AlSb (space group F-43m), interstitial Pt by r2SCAN+rVV10 → distance between Pt and its nearest neighbor Al in the -2 charge state 2.42 angstrom